Calculated properties

Lu$_{2}$NbVO$_{8}$ (I$\bar{4}$m2, no. 119) by DD-RSH-CAM -> median of the optical transition energies 11.42 eV